* Dy3MgBi4 intermetallic (space group R3m, no. 160): r²SCAN density of Dy d states at the Fermi level 0.21 per eV per Dy atom